Computed values

A neutral B interstitial in δ-Pd2Al3 in P-3m1 (30-atom cell, Al-rich) was studied in TPSS (remark: doubtful: it includes the strain energy of another functional's geometry), where its energy of formation equals 2.30 eV. Within PBEsol, Ga$_4$SbP$_3$ in P$\bar{4}$3m is found to have a Voigt–Reuss–Hill shear modulus of 45.20 GPa, an E$_{VRH}$ of 112.5 GPa, an excess enthalpy over a mechanical mixture of F$\bar{4}$3m GaP and F$\bar{4}$3m GaSb of 60.43 meV/atom, an isotropic Poisson ratio (VRH) of 0.245, an empirical Vickers hardness estimate of 6.825 GPa and a polycrystalline P-wave velocity of 5.362 km s⁻¹. Within PBEsol, Ge substituting for Sn in Mg3ZnSn2O8 in R-3m (1 in 4) is found to have a lattice parameter along the a axis of 6.043 Å, a length of lattice vector c of 14.69 Å, a mean dopant–neighbour distance over the 4 closest atoms of 1.807 Å and a volumetric strain based on volume per atom of -2.555 %. SiGe$_5$P$_8$ in Pm was studied in PBE, where its avg. distance from Si to its 4 NNs equals 2.294 Å and its avg. distance from Ge to its 4 NNs equals 2.380 Å. The (11$\bar{2}$0) surface of Al$_2$CS in R3m (3.5 Å film) was studied in SevenNet-0 (machine-learned potential), where its specific surface energy equals 0.57 J/m². A substitutional arsenic impurity at the bismuth site (AsBi) in NiAs-type nickel bismuthide (1 in 16) was studied in PET-MAD-S 1.6 (machine-learned potential), where its substitutional energy equals -0.26 eV. Within PBEsol, the (111) surface of intermetallic FeCo$_3$ in Pm$\bar{3}$m (8.0 Å film) is found to have an average DOS within approximately ±0.2 eV of the Fermi level of 1.030 states/eV per atom, an electron spin polarization in an energy window around E$_F$ of -61.74 % and a highest spin magnetic moment among all atomic sites of 2.713 μ_B. A substitutional phosphorus impurity at the selenium site (PSe) in InGa$_3$SeS$_3$ in P3m1 (1 in 4) was studied in PBE+D3(BJ), where its lattice parameter along the a axis equals 3.718 Å, its length of lattice vector c equals 15.49 Å, its mean dopant–neighbour distance over the 3 closest atoms equals 2.312 Å and its volumetric strain based on volume per atom equals -1.607 %. Within MS2, the (110) surface of cubic aluminium phosphide (5.8 Å film) is found to have an electron affinity (EA) of 5.12 eV. Within PBE, the (110) surface of zinc-blende ZnS in F-43m (3.8 Å film) (remark: doubtful: it includes the strain energy of another functional's geometry) is found to have a specific surface energy of 0.32 J/m². Within PBEsol, the (100) surface of perovskite MgGeO3 in Pnma (10.3 Å film) is found to have an electron affinity (EA) of 4.28 eV. Within MACE-MPA-0 (machine-learned potential), a substitutional titanium impurity at the tantalum site (TiTa) in intermetallic TaNbCo$_6$ in P4/mmm (1 in 4) is found to have a substitutional energy of -0.14 eV.